Calculated properties

[DD-r2SCAN] 4H-SiC (#186), B_C–O_C, in its lowest form at each charge (remark: not checked against measurements): algebraically smallest eigenvalue of Pij, the elastic dipole tensor, in the 0 charge state (positive if the crystal expands) = 2.3 eV, second-largest principal component of the elastic dipole tensor for charge state 0 (positive if the defect expands the lattice) = 4.9 eV, highest principal component of the elastic dipole tensor, P_max (charge state 0, positive for expansion of the host) = 21.0 eV
[HSE] α-quartz SiO2 (#154), Au_i, in the lowest form on its migration path (remark: a rival form or path lies close; not checked against measurements): lowest of the three principal elastic dipole components, charge +1, Fermi level pinned to the VBM (positive = lattice dilation) = 2.8 eV, middle eigenvalue of the elastic dipole tensor, charge state +1, EF at the valence band maximum (positive for lattice expansion) = 3.5 eV, maximum eigenvalue of the elastic dipole tensor Pij for q = +1 and EF = E_VBM (positive = expansive) = 6.6 eV
[HSE] monoclinic HfO2 (P21/c), C on O's site next to a vacancy of O, in its lowest form at each charge (remark: not checked against measurements): lowest of the three principal elastic dipole components, charge -2, Fermi level pinned to the VBM (positive = lattice dilation) = 1.9 eV, middle eigenvalue of the elastic dipole tensor, charge state -2, EF at the valence band maximum (positive for lattice expansion) = 4.5 eV, maximum eigenvalue of the elastic dipole tensor Pij for q = -2 and EF = E_VBM (positive = expansive) = 14.1 eV
[DD-r2SCAN] InGaZnO4 (#10), Li_Zn–Vac_In, with its cations ordered, in its lowest form at each charge (remark: the pair may not be bound; the supercell may bias an open shell's anisotropy; not checked against measurements): lowest of the three principal elastic dipole components, charge -3, Fermi level pinned to the VBM (positive = lattice dilation) = -4.1 eV, middle eigenvalue of the elastic dipole tensor, charge state -3, EF at the valence band maximum (positive for lattice expansion) = 0.3 eV, maximum eigenvalue of the elastic dipole tensor Pij for q = -3 and EF = E_VBM (positive = expansive) = 3.1 eV
[r²SCAN] BN (#216), C_N–Vac_B, in its lowest form at each charge (remark: not checked against measurements): lowest of the three principal elastic dipole components, charge -1, Fermi level pinned to the VBM (positive = lattice dilation) = -3.3 eV, middle eigenvalue of the elastic dipole tensor, charge state -1, EF at the valence band maximum (positive for lattice expansion) = 7.7 eV, maximum eigenvalue of the elastic dipole tensor Pij for q = -1 and EF = E_VBM (positive = expansive) = 14.7 eV
[DD-r2SCAN] Si, Cl_Si, in its lowest form at each charge: lowest of the three principal elastic dipole components, charge +2, Fermi level pinned to the VBM (positive = lattice dilation) = 4.3 eV, middle eigenvalue of the elastic dipole tensor, charge state +2, EF at the valence band maximum (positive for lattice expansion) = 7.9 eV, maximum eigenvalue of the elastic dipole tensor Pij for q = +2 and EF = E_VBM (positive = expansive) = 8.6 eV
[HSE] beta-Ga2O3 (#12), C_O–Ti_Ga, in its lowest form at each charge (remark: the pair may not be bound; not checked against measurements): lowest of the three principal elastic dipole components, charge +3, Fermi level pinned to the VBM (positive = lattice dilation) = 0.4 eV, middle eigenvalue of the elastic dipole tensor, charge state +3, EF at the valence band maximum (positive for lattice expansion) = 12.4 eV, maximum eigenvalue of the elastic dipole tensor Pij for q = +3 and EF = E_VBM (positive = expansive) = 19.7 eV
[DD-r2SCAN] MgO, B_Mg, in its lowest form at each charge (remark: not checked against measurements): lowest of the three principal elastic dipole components, charge -1, Fermi level pinned to the VBM (positive = lattice dilation) = 5.2 eV, middle eigenvalue of the elastic dipole tensor, charge state -1, EF at the valence band maximum (positive for lattice expansion) = 15.5 eV, maximum eigenvalue of the elastic dipole tensor Pij for q = -1 and EF = E_VBM (positive = expansive) = 15.5 eV